Tricarbonyl(2,3-dimethylbutadiene)ruthenium adsorbed on a full inhibitor layer of (dimethylamino)trimethylsilane (bound by SiMe3(NMe2) + H* → SiC3H9* + C2H7N; 0.7 per nm²) on SiOCH model surface of methylated a-SiO₂ (2.8 Si-CH₃/nm², 1.4 OH/nm²) (simulation cell cross-section 1.45 nm²) was studied in transition-state theory on r2SCAN+rVV10 (remark: not checked against measurements; one patch of a glass that a learned potential made; the slab may have a lower form; with estimated vibrations), where its 150 °C rate constant for desorption as the intact molecule, as log10(k/s⁻¹) equals 12.6.
gaseous Mo(C5H4tBu)2(Se2) (from the crystal with space group P21/c, 4 formula units per primitive cell) was studied in r2SCAN on an unrelaxed geometry taken from a crystal, where its energy of the S = 1 state relative to the S = 0 state equals 154 kJ/mol.